Computed values

According to DFT-r2SCAN, Si-site-doped SiGe (F-43m) with 3.7×10²⁰ P atoms per cm³ (1.56% of that sublattice) (ordered alloy, periodically repeated neutral dopants, lattice constants fixed at the undoped r2SCAN values, no SOC) (remark: not checked against measurements) has an energy of the conduction valley at L relative to the band edge (undoped host) of 0.421 eV and a change on doping in the energy of the conduction valley at L relative to the band edge of -0.039 eV.
At the TASK on r2SCAN geometries level, Si-site-doped SiGe (F-43m) with 3.7×10²⁰ Ga atoms per cm³ (1.56% of that sublattice) (ordered alloy, periodically repeated neutral dopants, lattice constants fixed at the undoped r2SCAN values, no SOC) (remark: not checked against measurements) shows an energy of the conduction valley at L relative to the band edge (undoped host) of 0.541 eV and a change on doping in the energy of the conduction valley at L relative to the band edge of -0.005 eV.
At the HSE06 on r2SCAN geometries level, SiGe:B (F-43m, [B] = 1.5×10²¹ cm⁻³, 6.25% of the Ge sublattice) (ordered alloy, periodically repeated neutral dopants, lattice constants fixed at the undoped r2SCAN values, no SOC) (remark: not checked against measurements) shows an energy of the conduction valley at L relative to the band edge (undoped host) of 0.426 eV and a change on doping in the energy of the conduction valley at L relative to the band edge of -0.017 eV.
According to LAK on r2SCAN geometries, Ge-site-doped SiGe (F-43m) with 7.3×10²⁰ Al atoms per cm³ (3.12% of that sublattice) (ordered alloy, periodically repeated neutral dopants, lattice constants fixed at the undoped r2SCAN values, no SOC) (remark: not checked against measurements) has an energy of the conduction valley at L relative to the band edge (undoped host) of 0.451 eV and a change on doping in the energy of the conduction valley at L relative to the band edge of 0.024 eV.